[r²SCAN+rVV10] La–Ce co-doped polar o-phase HfO2 (Pca2_1) with La on 6.25% and Ce on 3.12% of cation sites, compensated by vacancies on 1.56% of O sites, zero external stress, single Hf29La2CeO63 SQS cell, concerted ferroelectric switching by O migration across the cation layers via Pbcm (remark: not checked against measurements): ferroelectric switching barrier = 147.2 meV per formula unit, ΔE(reversed − initial), same dopant site occupancy = -1.2 meV per formula unit, switched charge density along c divided by two (P_s) = 68.8 μC cm⁻²
[PBEsol on rescaled r²SCAN geometries] copper (Fm-3m, No. 225), one helium atom captured by a single vacancy, He atmosphere, P = 1 bar, vacancy fraction at its equilibrium value, no compounds assumed to form (remark: not checked against measurements): log₁₀ solubility of He (He/host atomic ratio) at 100 °C = -44.0, log₁₀ solubility of He (He/host atomic ratio) at 400 °C = -27.0, log₁₀ solubility of He (He/host atomic ratio) at 800 °C = -19.1
[B3LYP-D4/C-PCM] second transition state in the aqueous cleavage of the Si-H bond of Si(SiH3)(OH)2-H (a cluster model of silicon) by HF2⁻, 3 further explicit waters, etchant at 1 mol/L, associative path; at this point: Si-H breaks and H transfer: Si–H(leaving group) distance = 1.816 Å, abs(ν_imag) = 307 cm^-1
[r²SCAN-D4/SMD//B3LYP-D4] wet-etch step in which aqueous H2PO4⁻ breaks the Ge-O bond of the SiGe oxide model Ge(OH)3-OSiH3, extra explicit waters: 3, etchant: 1 M, mechanism: associative (remark: this method missed its lab check): ΔG‡(25 °C, largest rise from reactants or any earlier minimum) = 22.7 kJ mol⁻¹, lg(k/s⁻¹) per bond from Eyring theory at 25 °C and c(etchant) = 1 mol/L = 8.8
[r2SCAN] indium gallium oxide (amorphous, 1 In per 1 Ga), O atom (bonded to 1 In and 3 Ga at 1.85 to 2.58 Å), quenched structure 2, no defects (remark: such values missed their lab check; a learned potential made the glass): ¹⁷O QCC (C_Q) = -4.32 MHz, quadrupolar asymmetry parameter η_Q = 0.84
[r²SCAN+rVV10] isolated calcium atom on a free-standing hexagonal BN monolayer with a quadruple vacancy, formed by removing one B atom and the three atoms bonded to it, adsorbed state, 68-atom supercell of the sheet: E_HOMO − E_vac (atom side) = -2.85 eV, LUMO energy relative to the vacuum level on the atom's side = -2.36 eV
[HSE06 on r²SCAN geometries] amorphous In-Ga oxide (In:Ga = 1:5), In atom (bonded to 6 O; 3.86 Å from the defect) at interstitial H (charge -1; as a hydroxyl; nearest metals Ga at 2.5 Å, Ga at 2.5 Å, Ga at 2.7 Å, Ga at 3.0 Å and Ga at 3.1 Å) (remark: such values missed their lab check, which had only other elements; a learned potential made the glass; metals trap two of the electrons, and in HSE06 such forms are almost never as stable as charge +1; includes a lasting rearrangement of the glass): C_Q (e²qQ/h) of ¹¹⁵In = 135 MHz
[PBEsol on HSE06 geometries] 4H-silicon carbide, Mg(Si)–H(i), 4H polytype, charge 0, spin 1/2, on the quasi-cubic site of Si, about C1 symmetry, nucleus: H with 1 C at 1.08 Å and 1 Mg at 1.75 Å, part of the defect, 3.04 Å from the atom with the most spin: isotropic ¹H HFCC a_iso = -0.59 MHz, ¹H anisotropic hyperfine constant b (A∥ = a + 2b) = 1.39 MHz, N↑ − N↓ in the atom's Voronoi cell = 0.006 electrons
[HISS] c-silicon, Sn(Si)–H(i), spin state with total moment 0 μB for defect charge +1 and 1 μB for defect charge 0, metastable form of the defect at charge +1 (remark: one charge is never the lowest (negative U); such values missed their lab check): Franck–Condon energy E_FC in final charge state +1, from the ground-state geometry of initial charge state 0 = 0.14 eV, Huang–Rhys factor on the q = +1 potential energy surface, starting from the q = 0 structure = 12, effective phonon energy ħΩ in charge state +1, along the +1/0 configuration coordinate = 12 meV, Franck–Condon energy E_FC in final charge state 0, from the ground-state geometry of initial charge state +1 = 0.20 eV, Huang–Rhys factor on the q = 0 potential energy surface, starting from the q = +1 structure = 13, effective phonon energy ħΩ in charge state 0, along the +1/0 configuration coordinate = 15 meV
[r²SCAN-D4//ωB97X-D3(BJ)] dissociative (e,2e) reaction of gas-phase HfCl2(NH2)2 leading to neutral HfCl(NH2)2 and the Cl⁺ ion (remark: not checked against measurements): thermochemical threshold at 0 K = 18.38 eV
[r²SCAN-D4//rev-vdW-DF2] solid Ta(NtBu)(NMe2)3, hypothetical R-3 molecular crystal with the packing of its Nb counterpart, primitive cell with Z = 2, disorder represented by an ordered model (remark: the same calculation in rev-vdW-DF2 missed its lab check on differences between like compounds; melting and decomposition are ignored; this method overstates metal-organics' vapor pressures, on average over tenfold): log10 vapour pressure (Pa) at 25 °C = 1.3, log10 vapour pressure (Pa) at 75 °C = 3.5, log10 vapour pressure (Pa) at 125 °C = 5.1, temperature at which the vapour pressure of the solid reaches 1 Torr = 315 K
[a collision-limit estimate on CCSD(T)//PBE0-D3(BJ)] gas-phase reaction Ru(C4H6)(CO)3 → Ru(C4H6)(CO)2 + CO, C4H6: butadiene (remark: not checked against measurements): log₁₀ of the upper-bound high-pressure-limit rate coefficient in s⁻¹ at 200 °C = 0.4, log₁₀ of the upper-bound high-pressure-limit rate coefficient in s⁻¹ at 300 °C = 3.6, log₁₀ of the upper-bound high-pressure-limit rate coefficient in s⁻¹ at 400 °C = 5.8
[r2SCAN] amorphous In-Ga-Zn oxide (In:Ga:Zn = 2:3:1), O atom (bonded to 2 In and 2 Zn; 3.19 Å from the defect) at an O vacancy holding two H (charge 0; as two H on metals; the missing O was bonded to 2 In, 1 Ga and 1 Zn; nearest metals In at 1.8 Å, Ga at 2.1 Å, Zn at 2.4 Å, In at 2.4 Å and In at 3.4 Å) (remark: not checked against measurements; a learned potential made the glass; with the core hole its sign may differ): O 1s BE shift (initial state only) vs. mean O BE of the defect-free film = 0.48 eV, initial-state O 1s core-level shift (CLS) from the same atom's binding energy in the pristine structure = 0.15 eV
[DD-PBE0 on HSE06 geometries] β-gallium oxide, N(O)–V(Ga), charge -1, spin 1/2, on the Ga site with 4 O at a mean 1.84 Å and the O site with 3 Ga at a mean 1.87 Å, about C1 symmetry, nucleus: O with 1 N at 1.34 Å and 1 Ga at 2.05 Å, 1.34 Å from the atom with the most spin (remark: this charge is never the stable one): ¹⁷O A_iso = -27.8 MHz, anisotropic part b of the ¹⁷O hyperfine interaction (A∥ = a_iso + 2b) = -44.0 MHz, ¹⁷O C_Q = -12.0 MHz, N↑ − N↓ in the atom's Voronoi cell = 0.247 electrons
[rev-vdW-DF2] incoming N atom adsorbed on Ir(111) with 13.6 F per nm² already on the surface, periodic surface cell of 1.03 square nanometres: shortest N–Ir bond length between adsorbate and surface = 1.88 Å
[PBEsol + Landauer transport] bcc-W(110)/O/bcc-W(110) with an interfacial O areal density of 3.5 nm⁻², sequence from the lowest layer up, close-packed atomic rows parallel to each other (remark: the same calculation in r2SCAN missed its lab check on sharp joins of pure metals; an idealized interface): resistance–area product (RA) = 0.526 fΩ m², R̄ = 31.9 %, Landauer conductance per unit area = 0.6063 ×10¹⁵ S/m²
[LAK] B19 MoIr, r²SCAN geometry, b < a < c setting: areal ballistic conductance for transport normal to the (001) plane = 0.888 ×10¹⁵ S/m², areal ballistic conductance for transport normal to the (100) plane = 1.09 ×10¹⁵ S/m², areal ballistic conductance for transport normal to the (010) plane = 1.12 ×10¹⁵ S/m², areal ballistic conductance for transport normal to the (110) plane = 1.15 ×10¹⁵ S/m², areal ballistic conductance for transport normal to the (101) plane = 1.04 ×10¹⁵ S/m², areal ballistic conductance for transport normal to the (011) plane = 1.09 ×10¹⁵ S/m²
[transition-state theory on ωB97M-V//r²SCAN+rVV10] H-covered In0.5Ga0.5P(001), 2×2 reconstructed, reaction SiH4(g) + H* → SiH3* + H2(g) (exchange with a surface group; the molecule's H atom bonds to the surface group's H atom, and the rest of the molecule stays on the surface) at a surface P atom, every dimer bearing a single H, lateral cell area of 1.28 nm² (remark: not checked against measurements; one random arrangement of the alloy): log10 of the number of barrier crossings per second per free site from the gas at 1 Torr, 400 °C = -10.5, log10 of the number of barrier crossings per second per free site from the gas at 1 Torr, 550 °C = -8.1, log10 of the number of barrier crossings per second per free site from the gas at 1 Torr, 700 °C = -6.4, log10[k(400 °C)/s⁻¹], starting from the adsorbed state = -4.0, log10[k(550 °C)/s⁻¹], starting from the adsorbed state = -1.3, log10[k(700 °C)/s⁻¹], starting from the adsorbed state = 0.6
[LAK on r²SCAN geometries] amorphous multicomponent oxide with In, Ga and Zn cations in a mole ratio of 2:1:1, O atom (neighbours In at 2.05 Å (which has 4 O), Ga at 2.07 Å (5 O), In at 2.14 Å (5 O), In at 2.40 Å (6 O); 3.67 Å from the defect) at an O vacancy holding two H (charge 0; as two H on metals; the missing O was bonded to 4 In; nearest metals In at 1.9 Å, In at 2.4 Å, In at 2.6 Å, In at 3.5 Å and In at 3.6 Å) (remark: such values missed their lab check; a learned potential made the glass; includes a lasting rearrangement of the glass): ¹⁷O QCC (C_Q) = -2.46 MHz, quadrupolar asymmetry parameter η_Q = 0.60
[PBEsol (partly with r²SCAN force constants) + T-matrix and Boltzmann transport] periclase (magnesium oxide), As(Mg) defect, +3 charge state, 1 × 10²⁰ defects per cm³, excluding phonon scattering by free carriers (remark: the same calculation in r2SCAN missed its lab check on dopants that give free carriers): ⟨τ_ph-def⁻¹⟩ at 2 THz (mass difference only) = 0.56 ns⁻¹, ⟨τ_ph-def⁻¹⟩ at 3 THz (mass difference only) = 4.5 ns⁻¹, ⟨τ_ph-def⁻¹⟩ at 4 THz (mass difference only) = 34 ns⁻¹, ⟨τ_ph-def⁻¹⟩ at 6 THz (mass difference only) = 140 ns⁻¹, ⟨τ_ph-def⁻¹⟩ at 8 THz (mass difference only) = 30 ns⁻¹, ⟨τ_ph-def⁻¹⟩ at 12 THz (mass difference only) = 18 ns⁻¹
[r2SCAN] wurtzite-type Al0.75Sc0.25N substituted with magnesium on 6.25% of the cation sites and compensating nitrogen vacancies on 2.08% of the nitrogen sites, no applied stress, one SQS realization with cell contents Al33Sc12Mg3N47 (remark: the same calculation in r2SCAN+rVV10 missed its lab check): in-plane optical dielectric constant (perpendicular to c) = 4.84, electronic contribution-only relative permittivity ε_∞,33, 3 ∥ c = 5.11
[HSE06 + Boltzmann transport with a constant mean free path] Li7Pb2 (P-3m1, No. 164), cell and coordinates from the r²SCAN meta-GGA (remark: not checked against measurements): transverse orbital magnetoresistance ratio averaged over three axes for field times mean free path of 100 T nm = 1.8 %, transverse orbital magnetoresistance ratio averaged over three axes for field times mean free path of 1000 T nm = 51 %, orbital contribution to the longitudinal magnetoresistance at Bλ = 100 T nm, averaged over x, y and z = 0.62 %, orbital contribution to the longitudinal magnetoresistance at Bλ = 1000 T nm, averaged over x, y and z = 11 %
[r²SCAN+rVV10//rev-vdW-DF2] breakup of surface-bound SiCl2OC(CH3)(CHC(CH3)(O)) into surface-bound acac and SiCl2 fragments on the IrSi(011) slab terminated by silicon (bulk cell edges b < a < c), acac: acetylacetonate (remark: the same calculation in rev-vdW-DF2 missed its lab check): barrier height from the adsorbed reactant to the transition state = 0.81 eV
[rev-vdW-DF2] wurtzite aluminum nitride (P63mc, No. 186) (remark: not checked against measurements): harmonic-phonon reaction enthalpy for formation from solid Al and N2 gas (298 K, 1 bar) = -1.538 eV/atom